Within HSE06, interstitial Na in InAl3As4 (P-43m) (an ordered alloy, with the pure elements as reservoirs) (remark: a lower state may be missing; not checked against measurements) is found to have a defect formation energy E^f for a mid-gap Fermi level of 0.72 eV, an equilibrium charge state for a mid-gap Fermi level of 1 e and a defect formation energy of the +1 charge state for EF at the valence band edge of -0.36 eV.
Substitutional sulfur on the oxygen site neighboring substitutional tin on the hafnium site in m-HfO2 (charge -1, spin 1/2, on the O site with 3 Hf at a mean 2.08 Å, about C1 symmetry, nucleus: Sn with 4 O at 2.04 to 2.27 Å and 1 S at 2.38 Å, part of the defect and with the most spin) was studied in DD-PBE0 on HSE06 geometries (remark: this charge is never the stable one), where its Voronoi atomic spin population ρ equals 0.350 electrons.
An O atom (neighbours Ga at 1.87 Å (which has 4 O), Zn at 1.95 Å (5 O), Zn at 2.12 Å (4 O), Zn at 2.15 Å (4 O)) in amorphous indium gallium zinc oxide with an atomic ratio of In:Ga:Zn = 1:3:2 (pristine, quenched model 6, 1 eV broadening, energies calibrated against the measured ZnO peak) was studied in r2SCAN with half a core hole (remark: not checked against measurements; a learned potential made the glass), where its O K-edge absorption cross section at the 1st of 2 peaks equals 1.57 Mb and its absolute height of the 2nd of 2 peaks in the oxygen K-edge absorption spectrum equals 0.58 Mb.
Within HSE06, polar orthorhombic Hf0.75Zr0.25O2 (space group 29) with cation-site Ga at 12.5% and compensating O vacancies on 3.12% of the O sublattice (zero stress, one Hf21Zr7Ga4O62 special quasirandom structure (SQS)) (remark: not checked against measurements; the polar phase is strongly distorted) is found to have a BH of 181 GPa and a Hill average of the shear modulus, μH of 83 GPa.
Within r²SCAN, an excess oxygen atom in a-WSi2 (in one cell, at the most stable site, with nearby atoms Si 1.68, Si 1.71, W 2.29 Å away) (remark: a learned potential made the glass) is found to have a lowest of the three normal-mode frequencies of oxygen in a rigid host of 256 cm-1, an O vibrational frequency (host atoms fixed, middle of three modes) of 417 cm-1 and an ω_max of the three O vibrational modes in the frozen-host approximation of 768 cm-1.
Within HSE06 on r2SCAN geometries, a Zn atom (bonded to 5 O; 2.95 Å from the defect) at interstitial H (charge -1; as a hydroxyl; nearest metals Zn at 2.3 Å, Zn at 2.4 Å, Ga at 2.6 Å, Zn at 2.9 Å and Ga at 2.9 Å) in a-Ga-Zn-O (cation ratio Ga:Zn = 1:1) (remark: such values missed their lab check; a learned potential made the glass; metals trap two of the electrons; includes a lasting rearrangement of the glass) is found to have a C_Q(⁶⁷Zn) of -17.6 MHz.
Silver diffusing by the vacancy mechanism in orthorhombic TiSi2 (Cmcm) (on the Ti site, paired with a V_Ti, axes a < c < b) was studied in PBEsol on r2SCAN geometries (remark: not checked against measurements; an upper bound; activation energies built on it missed their lab check), where its migration energy along [001] equals 4.36 eV, its upper estimate of the hopping barrier for two-dimensional migration within the (010) plane equals 5.56 eV and its highest saddle-point energy for solute jumps, relative to the most stable solute–vacancy pair equals 3.10 eV.
trigonal Si3N4 (P31c) (α-Si3N4 prototype, [0001] shear on (11-20), all other stresses held at zero) was studied in PBEsol (remark: the same calculation in r2SCAN missed its lab check; the indices depend on the axes' setting, which may be turned 180° about c from the usual one), where its ideal shear strength (first maximum of the true stress) equals 28.1 GPa.